1. Eu2Co3RuSi4 (C222): r2SCAN calculated band gap E<sub>g</sub> 0.0 eV